First-principles data

Crystal	Method	Remark	Result
P4/nmm CuMnAs (100)/I4/mmm Bi2O2Se (101)	r²SCAN+rVV10 with HSE06 band edges	this method failed a lab check: a barrier's change between two metals on one substrate	n-type barrier height -0.315 eV; p-type barrier height 1.26 eV
P42/mnm GeO2 (100)/P63/mmc SrCuAs (10-10)	r²SCAN+rVV10	-	work of separation 0.571 J/m2; smallest cross-interface atomic separation 1.98 Å; interface dipole potential 1.48 eV
P21/m HfS3 (001)/Pbcn Rh2O3 (001)	r²SCAN+rVV10	-	work of separation 0.597 J/m2; smallest cross-interface atomic separation 2.45 Å; interface dipole potential -1.05 eV
P6/mmm NdGa2(10-11) on I-42d ZnCN2(100)	r²SCAN+rVV10 with HSE06 band edges	this method failed a lab check: a barrier's change between two metals on one substrate; 4f levels left out	n-type barrier height 1.36 eV; p-type barrier height 3.56 eV
Cmcm ZrSi2(010) on Pm-3m RbGeI3(100)	r²SCAN+rVV10	-	smallest cross-interface atomic separation 2.38 Å; interface dipole potential -2.16 eV
I41md NbAs (103)/C2/m Ni3Sn4 (100)	r²SCAN+rVV10	-	smallest cross-interface atomic separation 2.29 Å; contact potential difference V_CPD 0.443 eV
P4/mmm NbRu (111)/Pnma BaCu2S2 (100)	r²SCAN+rVV10 with HSE06 band edges	this method failed a lab check: a barrier's change between two metals on one substrate	n-type barrier height 0.844 eV; p-type barrier height 1.19 eV
Pnma Nb2C(100) on Immm Na2PtO2(011)	r²SCAN+rVV10	-	smallest cross-interface atomic separation 2.15 Å; interface dipole potential 2.70 eV